DFT results

In substituting for Au in CaAuZn3 (C2/c) (1 in 6) was studied in vdW-DF2 (remark: doubtful: it includes the strain energy of another functional's geometry), where its substitution energy equals 1.22 eV.
Within DFT-PBEsol, Sr incorporated on the Ba sublattice (12-fold site) in tI32-BaGe3 (substituted fraction x = 1/8) is found to have a substitution energy of 0.22 eV.
O incorporated on the N sublattice in tetragonal Co2CaSi2N (I4/mmm) (substituted fraction x = 1/5) was studied in DFT (LDA) (remark: doubtful: it includes the strain energy of another functional's geometry), where its substitution energy equals -2.22 eV.
Within PET-OMat-S (machine-learned potential), Cl incorporated on the Se sublattice (next to 3 Cu and 3 Hf) in triclinic HfCu2Se3 (P-1) (substituted fraction x = 1/12) is found to have a substitution energy of 0.31 eV.